PBEsol run on V₃W(110) (space group Fm3̄m), film thickness 8.5 Å finished: WF = 4.84 eV